Simulation summary

HfPd4Zn5 in P4/mmm, (101) surface, 12.1 Å film by WC (remark: doubtful: it includes the strain energy of another functional's geometry) => surface formation energy 1.99 J/m²
Ni4Fe5Mn in P4mm, No. 99, (110) surface plane, 6.9 Å thick film by DFT-HSE06 (remark: doubtful: it includes the strain energy of another functional's geometry) => surface formation energy 1.63 J/m²
Pt3TiSi6 in P3m1, No. 156, (11-20) surface plane, 7.6 Å thick film by DFT-PBEsol => surface formation energy 1.44 J/m²
AuCu2 in I41/amd, (001) surface, 17.2 Å film by EAM (force field) => surface formation energy 1.31 J/m²
Cu2MgSiS4 in I-42m, No. 121, (100) surface plane, 10.8 Å thick film by DFT-PBEsol => surface formation energy 1.03 J/m²
Hg2Cd3SeTe4 in Imm2, No. 44, (100) surface plane, 9.1 Å thick film by PBEsol+D3(BJ) (remark: doubtful: it includes the strain energy of another functional's geometry) => surface formation energy 0.49 J/m²
CoCeGeH in P4/nmm, No. 129, (101) surface plane, 10.4 Å thick film by HISS (remark: doubtful: it includes the strain energy of another functional's geometry) => surface formation energy 1.56 J/m²
Ga6Ir4Y in I-42m, No. 121, (001) surface plane, 13.8 Å thick film by MS0 (remark: doubtful: it includes the strain energy of another functional's geometry) => surface formation energy 1.81 J/m²
Al2In2AsSb3 in P1, No. 1, (010) surface plane, 4.4 Å thick film by DFT-PBEsol => surface formation energy 0.45 J/m²
Al7Cu2Ca3 in C2/m, No. 12, (100) surface plane, 9.0 Å thick film by MACE-MPA-0 (machine-learned potential) => surface formation energy 0.89 J/m²
Al6PdLa2 in P-3m1, No. 164, (10-10) surface plane, 10.5 Å thick film by DFT-PBEsol => surface formation energy 1.07 J/m²
MnW4 in I4/m, No. 87, (100) surface plane, 6.9 Å thick film by DFT-r2SCAN => surface formation energy 3.42 J/m²